First-principles data

An O atom (neighbours In at 2.00 Å (which has 6 O), In at 2.09 Å (5 O), In at 2.10 Å (6 O); 3.38 Å from the defect) at an O vacancy holding one H (charge +1; as H on metal; the missing O was bonded to 2 In and 2 Zn; nearest metals In at 1.9 Å, Zn at 1.9 Å, In at 2.4 Å, Zn at 2.4 Å and Zn at 3.7 Å) in amorphous phase of In-Ga-Zn-O with 2:1:3 cation stoichiometry was studied in HSE06 ΔSCF on r²SCAN geometries (remark: not checked against measurements; a learned potential made the glass; without the cell's charged background, about 0.2 eV higher per unit of positive charge), where its core-level O 1s binding-energy shift (relative to its element's mean in the defect-free film) equals -0.54 eV.
A S dopant on an O site (SO) in rutile stannic oxide in P42/mnm (charge 0, atom: O with 3 Sn at 1.94 to 2.04 Å, 4.2 Å from the defect) was studied in r²SCAN ΔSCF (remark: such values missed their lab check), where its core-level O 1s binding-energy shift (relative to the perfect crystal) equals 0.46 eV, its initial-state part of the O 1s shift (relative to the perfect crystal) equals 0.30 eV and its final-state (screening) part of the O 1s shift (relative to the perfect crystal) equals 0.16 eV.
Interstitial O in HfZrO4 in Pc (polar orthorhombic phase, Hf and Zr in alternate (001) planes, charge 0, on the O site with 2 Zr at 2.04 to 2.16 Å and 1 Hf at 2.13 Å, atom: O with 1 O at 1.46 Å, 2 Hf at 2.09 to 2.74 Å and 2 Zr at 2.17 to 2.84 Å, part of the defect) was studied in HSE06 ΔSCF on r²SCAN geometries (remark: such values missed their lab check), where its core-level O 1s binding-energy shift (relative to the mean over O's sites in the perfect crystal) equals 2.23 eV.
An O atom (bonded to C, and to Si of the surface) of intact adsorbed acetic acid on p(2×2) asymmetric-dimer phase of clean Si0.5Ge0.5(100) (at a coverage of 0.82/nm²) was studied in r²SCAN ΔSCF on r²SCAN+rVV10 geometries (remark: not checked against measurements; one random arrangement of the alloy; less sure, as electrons probably drifted into a level that the hole pulls down), where its core-level O 1s binding-energy shift (relative to O bonded to C in gaseous AcOH) equals 0.53 eV and its final-state (screening) part of the O 1s shift (relative to O bonded to C in gaseous AcOH) equals -2.64 eV.
The O atom (of those within 4 Å) whose 1s level changes most at an O vacancy (charge +2) in low-density a-InGaZnO4 (ρ = 4.75 g/cm³) was studied in LAK ΔSCF on r²SCAN geometries (remark: not checked against measurements; a learned potential made the glass; without the cell's charged background, about 0.2 eV higher per unit of positive charge; some sites aren't minima in HSE06; some sites include a lasting rearrangement of the glass), where its core-level O 1s binding-energy shift (relative to its element's mean in the defect-free film, mean over 31 sites) equals 0.55 eV, its core-level O 1s binding-energy shift (relative to its element's mean in the defect-free film, lowest of 31 sites) equals -0.26 eV, its core-level O 1s binding-energy shift (relative to its element's mean in the defect-free film, highest of 31 sites) equals 1.17 eV, its core-level O 1s binding-energy shift (relative to its element's mean in the defect-free film, mean over the 3 sites where it's bonded to 2 Ga and 1 Zn) equals 0.75 eV, its core-level O 1s binding-energy shift (relative to its element's mean in the defect-free film, mean over the 4 sites where it's bonded to 2 In and 1 Ga) equals 0.23 eV and its core-level O 1s binding-energy shift (relative to its element's mean in the defect-free film, mean over the 3 sites where it's bonded to 3 In and 1 Zn) equals 0.08 eV.
An O atom (in O2Ru; bonded to Ru, and to Ru of the surface) of reacted RuO4 (split into O2Ru (on Ru) and 2 × O (on Ru)) on Ru(0001) surface with a 1/4 ML p(2×2) oxygen adlayer in hcp hollow sites (at a coverage of 0.99/nm²) was studied in RPBE ΔSCF on r²SCAN+rVV10 geometries (remark: not checked against measurements; other products may be lower), where its core-level O 1s binding-energy shift (relative to O bonded to Ru in gaseous RuO4, after adding the adsorbate-free surface's work function) equals -4.24 eV.
An O atom (of a hydroxyl; neighbours Ga at 1.85 Å (which has 5 O), Ga at 2.04 Å (5 O); H at 0.982 Å; 0.98 Å from the defect) at interstitial H (charge +1; as a hydroxyl; nearest metals Zn at 2.4 Å, Ga at 2.4 Å, Ga at 2.5 Å, Ga at 2.5 Å and Zn at 2.6 Å) in amorphous phase of In-Ga-Zn-O with 1:3:6 cation stoichiometry was studied in HSE06 ΔSCF on r²SCAN geometries (remark: a learned potential made the glass; includes a lasting rearrangement of the glass; without the cell's charged background, about 0.2 eV higher per unit of positive charge), where its core-level O 1s binding-energy shift (relative to its element's mean in the defect-free film) equals 1.10 eV.
An O atom (neighbours Ga at 1.84 Å (which has 4 O), In at 2.09 Å (6 O), In at 2.13 Å (5 O); 2.52 Å from the defect) at an O vacancy holding one H (charge +1; as H on metal; the missing O was bonded to 1 In and 2 Ga; nearest metals Ga at 1.7 Å, In at 2.2 Å, Ga at 2.4 Å, Ga at 2.7 Å and Ga at 3.5 Å) in amorphous indium gallium oxide with an atomic In:Ga ratio of 3:1 was studied in r²SCAN ΔSCF (remark: not checked against measurements; a learned potential made the glass; without the cell's charged background, about 0.2 eV higher per unit of positive charge), where its core-level O 1s binding-energy shift (relative to its element's mean in the defect-free film) equals -0.53 eV.
Within HSE06 ΔSCF on r²SCAN geometries, a N–vacancy defect pair (NO–VO) in α-aluminum oxide in R-3c (charge +1, atom: O with 4 Al at 1.88 to 2.05 Å, 2.5 Å from the defect) (remark: such values missed their lab check) is found to have a core-level O 1s binding-energy shift (relative to the perfect crystal) of 0.62 eV.
Within r²SCAN ΔSCF on HSE06 geometries, an O atom (bonded to 1 Al at 1.84 Å and 2 Ga at 1.84 to 1.94 Å; 0.5 Å into the amorphous Al2O3 from the interface) in a stack of a-Al2O3 on a-InGa3Zn2O8 (remark: atoms' shifts narrowly missed their lab check; one small model of the interface; includes this model's interface dipole) is found to have a core-level O 1s binding-energy shift (relative to the mean line inside the amorphous InGa3Zn2O8) of 0.23 eV.
Within PBEsol ΔSCF on HSE06 geometries, an O atom (bonded to 2 Si at 1.64 Å with an angle of 164°; 2.4 Å into the amorphous SiO2 from the Si/SiO2 interface at the channel's upper face) in a stack of Hf0.5Zr0.5O2/SiO2 on Si(001) (remark: atoms' shifts narrowly missed their lab check; one small model of the interface) is found to have a core-level O 1s binding-energy shift (relative to the mean line inside the amorphous SiO2 on the channel's upper face) of 0.08 eV, an initial-state part of the O 1s shift (relative to the mean line inside the amorphous SiO2 on the channel's upper face) of 0.22 eV and a final-state (screening) part of the O 1s shift (relative to the mean line inside the amorphous SiO2 on the channel's upper face) of -0.14 eV.
Within HSE06 ΔSCF on r²SCAN geometries, an O atom (of a hydroxyl; neighbours In at 2.07 Å (which has 5 O), In at 2.14 Å (6 O); H at 0.976 Å; 0.98 Å from the defect) at interstitial H (charge +1; as a hydroxyl; nearest metals In at 2.6 Å, Ga at 2.6 Å, In at 2.8 Å, In at 3.1 Å and In at 3.1 Å) in amorphous phase of In-Ga-Zn-O with 3:2:1 cation stoichiometry (remark: a learned potential made the glass; includes a lasting rearrangement of the glass; without the cell's charged background, about 0.2 eV higher per unit of positive charge) is found to have a core-level O 1s binding-energy shift (relative to its element's mean in the defect-free film) of 1.13 eV.